First-principles data

r²SCAN+SOC gives LuRuIrGa2 [I-4m2] (at the lattice parameters of LaRuIrGa2) a density of states within about 0.2 eV of the Fermi energy of 0.325 states/eV per atom. DFT-HSE06 predicts that Cd3PbSe4 [Pmmm] (at the lattice parameters of Ca3PbSe4) has a density of states within about 0.2 eV of the Fermi energy of 0.072 states/eV per atom. BLYP predicts that Pd3Si2 [R-3m] (-2.4% biaxial strain parallel to (0001)) has a density of states within about 0.2 eV of the Fermi energy of 0.424 states/eV per atom. DFT-HSE06 gives Ir3Ga2B [Pmm2] a density of states within about 0.2 eV of the Fermi energy of 0.195 states/eV per atom. DFT-r2SCAN predicts that Ni4ZnCuAl2 [Cmmm] has a density of states within about 0.2 eV of the Fermi energy of 0.354 states/eV per atom, a shear modulus (VRH average) of 79.29 GPa, a VRH Young's modulus of 207.4 GPa, a Poisson's ratio (Hill) of 0.308, a speed of sound (longitudinal, polycrystalline) of 6.143 km s⁻¹ and a polycrystalline shear wave velocity of 3.236 km s⁻¹. r²SCAN+rVV10 predicts that MnAu2 [I4/mmm] has a density of states within about 0.2 eV of the Fermi energy of 0.305 states/eV per atom, a ⟨vF⟩ of 8.902 10⁵ m/s, a spin polarisation near the Fermi level of -9.00 % and a maximum atom-resolved spin moment of 4.193 Bohr magnetons. Measurements on it find an ordered moment of 3.04 μB (tetragonal, for Mn, 290 K). DFT-PBEsol gives Nb3C2 [R3m] (at the lattice parameters of Zr3C2) a density of states within about 0.2 eV of the Fermi energy of 0.586 states/eV per atom, a polarization-averaged intraband plasma energy of 3.960 eV, an intraband plasma frequency ωp (E ∥ ab) of 4.219 eV, a Drude plasma frequency for light polarized along c of 3.385 eV, a (ρλ)_avg over directions of 13.20 10⁻¹⁶ Ω m² and a basal-plane ρλ of 12.04 10⁻¹⁶ Ω m². DFT-PBEsol gives NbNiSi [I4/mmm] a density of states within about 0.2 eV of the Fermi energy of 0.651 states/eV per atom, a shear modulus (VRH average) of 124.2 GPa, a VRH Young's modulus of 313.3 GPa, an elastic stiffness constant C11 of 338.4 GPa, an elastic stiffness constant C12 of 162.6 GPa and an elastic stiffness constant C13 of 138.4 GPa. DFT-r2SCAN predicts that Ba2CoSn [R3m] has a density of states within about 0.2 eV of the Fermi energy of 0.353 states/eV per atom, a ⟨vF⟩ of 2.537 10⁵ m/s, a spin polarisation near the Fermi level of 10.31 % and a maximum atom-resolved spin moment of 1.899 Bohr magnetons. r²SCAN+rVV10 gives ScNi2Pb [Fm-3m] a density of states within about 0.2 eV of the Fermi energy of 0.581 states/eV per atom and a ⟨vF⟩ of 4.209 10⁵ m/s. HSE06+D3(BJ) predicts that VSeCl [C2/m] (at the lattice parameters of VSCl) (remark: doubtful: the run may have ended in a false, metastable or unconverged electronic or spin state) has a density of states within about 0.2 eV of the Fermi energy of 0.155 states/eV per atom, a spin polarisation near the Fermi level of -29.33 % and a maximum atom-resolved spin moment of 0.451 Bohr magnetons. DFT-HSE06 gives SrCuO2 [Cmcm] (at 5 GPa) a density of states within about 0.2 eV of the Fermi energy of 0.127 states/eV per atom. rVV10 gives TiWS3Se [P3m1] a density of states within about 0.2 eV of the Fermi energy of 0.421 states/eV per atom, a shear modulus (VRH average) of 26.75 GPa, a VRH Young's modulus of 68.49 GPa, an elastic stiffness constant C11 of 171.1 GPa, an elastic stiffness constant C12 of 51.48 GPa and an elastic stiffness constant C13 of 12.77 GPa. DFT (LDA) gives AgRu2 [P63/mmc] a density of states within about 0.2 eV of the Fermi energy of 1.095 states/eV per atom. SCAN predicts that Mo4AuC2As [P-6m2] (at the lattice parameters of Ta4AuC2As) has a density of states within about 0.2 eV of the Fermi energy of 0.608 states/eV per atom. DFT-PBEsol predicts that BaNiSn3 [I4mm] (under biaxial strain of +2% in the (001) plane, other dimensions fixed) has a density of states within about 0.2 eV of the Fermi energy of 0.398 states/eV per atom, a strain-induced change in total energy of 9.286 meV/atom and an average in-plane normal stress (+ tensile, − compressive) of 2.761 GPa. DFT-r2SCAN gives LaRhGa3 [I4mm] a density of states within about 0.2 eV of the Fermi energy of 0.556 states/eV per atom. OFR2 gives ReIr5 [Cmmm] (+3% biaxial strain parallel to (001)) a density of states within about 0.2 eV of the Fermi energy of 0.818 states/eV per atom, a strain-induced change in total energy of 48.63 meV/atom and an average in-plane normal stress (+ tensile, − compressive) of 17.53 GPa. HSE03+SOC predicts that Sc2AuAl3 [R-3m] has a density of states within about 0.2 eV of the Fermi energy of 0.662 states/eV per atom. DFT (LDA) gives TiNbCuAl5 [P4/mmm] a density of states within about 0.2 eV of the Fermi energy of 0.739 states/eV per atom. BLYP gives TiZr2MoN4 [P3m1] a density of states within about 0.2 eV of the Fermi energy of 0.684 states/eV per atom and a maximum atom-resolved spin moment of 0.000 Bohr magnetons. SOGGA gives Ca2CuZn6 [P-3m1] (remark: doubtful) a density of states within about 0.2 eV of the Fermi energy of 0.401 states/eV per atom. DFT-r2SCAN gives Sr2Fe2OS2H2 [I4/mmm] (at the lattice parameters of Sr2Fe2OS2F2) a density of states within about 0.2 eV of the Fermi energy of 0.248 states/eV per atom, a spin polarisation near the Fermi level of -99.80 % and a maximum atom-resolved spin moment of 3.432 Bohr magnetons. optB88-vdW gives NbCo2Ti [Fm-3m] a density of states within about 0.2 eV of the Fermi energy of 1.185 states/eV per atom, a ⟨vF⟩ of 2.430 10⁵ m/s, a spin polarisation near the Fermi level of 29.63 % and a maximum atom-resolved spin moment of 1.098 Bohr magnetons. DFT (LDA) gives IrGe [P213] (at the lattice parameters of CoGe) a density of states within about 0.2 eV of the Fermi energy of 0.097 states/eV per atom. MS-B86bl predicts that cubic Laves phase NbCr2 (uniaxially strained by -1.6% along [001]) has a density of states within about 0.2 eV of the Fermi energy of 1.052 states/eV per atom, a strain-induced change in total energy of 0.754 meV/atom and a uniaxial tensile stress (negative in compression) of -1.097 GPa. DFT-r2SCAN predicts that Ta2C (tantalum hemicarbide) [R-3m] has a density of states within about 0.2 eV of the Fermi energy of 0.580 states/eV per atom, a ⟨vF⟩ of 3.832 10⁵ m/s, an intraband plasma frequency ωp (E ∥ ab) of 4.330 eV, a (ρλ)_avg over directions of 11.21 10⁻¹⁶ Ω m² and a basal-plane ρλ of 11.88 10⁻¹⁶ Ω m². DFT (LDA) gives Ag3Pt5 [Amm2] (remark: doubtful) a density of states within about 0.2 eV of the Fermi energy of 0.803 states/eV per atom. SCAN predicts that AgNiP [P4/nmm] (at the lattice parameters of MgNiP) has a density of states within about 0.2 eV of the Fermi energy of 0.662 states/eV per atom. HSEsol predicts that cubic ReO3 [Pm-3m] (at 3 GPa) has a density of states within about 0.2 eV of the Fermi energy of 0.174 states/eV per atom and a ⟨vF⟩ of 10.81 10⁵ m/s. DFT-PBEsol predicts that YAgCuIn [F-43m] (at the lattice parameters of ScAgCuIn) has a density of states within about 0.2 eV of the Fermi energy of 0.312 states/eV per atom, a ⟨vF⟩ of 7.310 10⁵ m/s, a polarization-averaged intraband plasma energy of 5.022 eV and a (ρλ)_avg over directions of 14.58 10⁻¹⁶ Ω m². DFT (LDA) gives In3P2As [P-3m1] (uniaxially strained by +0.5% along [0001]) a density of states within about 0.2 eV of the Fermi energy of 0.498 states/eV per atom.